{"formula": "WSi3O8", "sg": "#5", "case": "-2% uniaxial deformation along [001]", "xc": "PBE", "calculated band gap [eV]": 1.27}
{"formula": "CoPd2Pt", "sg": "#8", "xc": "PBEsol", "calculated band gap [eV]": 0.00}
{"formula": "CaScGaC2", "sg": "#115", "xc": "LDA", "calculated band gap [eV]": 0.28}
{"formula": "fluorite-type cobalt disilicide", "sg": "#225", "case": "+0.5% uniaxial deformation along [111]", "xc": "r2SCAN", "calculated band gap [eV]": 0.00}